Calculated properties

We ran VASP (PBEsol) on P-doped SiC (1×10¹³ cm⁻³) under +0.6% strain (remark: the next with an even envelope) and found that its splitting to the next level is 32.2 meV.

When GaP with 1.2×10¹⁶ cm⁻³ Mg at +0.43% strain is calculated with VASP (r2SCAN) (remark: the next with an even envelope), the splitting to the next level is 24.8 meV.

When arsenic-doped silicon (3×10¹⁴ cm⁻³) at a strain of −0.55% is calculated with VASP (PBEsol) (remark: the next with an even envelope), the splitting to the next level is 7.85 meV.

We ran VASP (r2SCAN) on InP doped with zinc to a concentration of 9×10¹⁴ cm⁻³ at a strain of +0.36% (remark: the next with an even envelope) and found that its splitting to the next level is 16.6 meV.

When Ca-doped InP (4×10¹³ cm⁻³) under +0.6% strain is calculated with VASP (r2SCAN) (remark: the next with an even envelope), the splitting to the next level is 21.4 meV.

We ran VASP (PBEsol) on Sb-doped Si (3×10¹³ cm⁻³) under +0.15% strain (remark: the next with an even envelope) and found that its splitting to the next level is 2.92 meV.

We ran VASP (r2SCAN) on InP:Mg ([Mg] = 2×10¹⁶ cm⁻³, ε = +0.6%) (remark: the next with an even envelope) and found that its splitting to the next level is 23.6 meV.

When Si with 1×10¹⁵ cm⁻³ Bi is calculated with VASP (r2SCAN) (remark: the next with an even envelope), the splitting to the next level is 27.0 meV.

When GaP doped with cadmium to a concentration of 1×10¹⁵ cm⁻³ at a strain of +0.39% is calculated with VASP (PBEsol) (remark: the next with an even envelope), the splitting to the next level is 20.2 meV.

When Ga-doped Si (3.5×10¹³ cm⁻³) under +0.42% strain is calculated with effective-mass theory with HSE06 parameters and dopant level (remark: the next with an even envelope), the splitting to the next level is 30.8 meV.

When GaP with 1×10¹⁴ cm⁻³ Zn at +0.6% strain is calculated with effective-mass theory with HSE06 parameters and dopant level (remark: the next with an even envelope), the splitting to the next level is 34.8 meV.

When InP with 1×10¹³ cm⁻³ Cd at +0.6% strain is calculated with VASP (r2SCAN) (remark: the next with an even envelope), the splitting to the next level is 28.2 meV.

We ran VASP (PBEsol) on B-doped Si (7×10¹³ cm⁻³) under +0.36% strain (remark: the next with an even envelope) and found that its splitting to the next level is 24.2 meV.

When Ge-doped GaAs (2.2×10¹³ cm⁻³) under +0.5% strain is calculated with effective-mass theory with HSE06 parameters and dopant level (remark: the next with an even envelope), the splitting to the next level is 20.8 meV.

When Be-doped GaP (2×10¹³ cm⁻³) under +0.55% strain is calculated with VASP (PBEsol) (remark: the next with an even envelope), the splitting to the next level is 28.8 meV.

When GaAs:Hg ([Hg] = 2×10¹⁶ cm⁻³, ε = +0.6%) is calculated with VASP (PBEsol) (remark: the next with an even envelope), the splitting to the next level is 18.8 meV.